DFT results

sodium ruthenium zinc hydride (Na2RuZnH6) (space group Fm-3m) was studied in r2SCAN, where its magnetic moment equals 0.00 μB/atom.

Within r2SCAN, MgSi2B2O8 (space group Pnma) is found to have a magnetic moment of 0.00 μB/atom.

Within r2SCAN, HoPt2Si2 (space group P4/nmm) (remark: 4f moments left out) is found to have a magnetic moment of 0.00 μB/atom.

BaIr2Sn2 (space group I4/mmm) was studied in PBE, where its magnetic moment equals 0.00 μB/atom.

TaPtSn (space group F-43m) was studied in r2SCAN, where its magnetic moment equals 0.28 μB/atom.

CsNa2BO3 (space group Pmmn) was studied in r2SCAN, where its magnetic moment equals 0.00 μB/atom.

Within r²SCAN+rVV10, ytterbium palladium antimonide (YbPdSb) (space group F-43m) is found to have a magnetic moment of 0.00 μB/atom.

Ba3PdO (space group R-3) was studied in r²SCAN+rVV10, where its magnetic moment equals 0.00 μB/atom.

Within HSE06+D3, ordered Tl3SbTe0.75S2.25 (space group R3) is found to have a magnetic moment of 0.00 μB/atom.

Within r2SCAN, LaBS3 (space group Pna21) is found to have a magnetic moment of 0.00 μB/atom.

NH4Ge3O4(BO4) (space group P-1) was studied in r2SCAN, where its magnetic moment equals 0.00 μB/atom.

Ba2NiSn3 intermetallic (space group Pmmn) was studied in PBE, where its magnetic moment equals 0.00 μB/atom.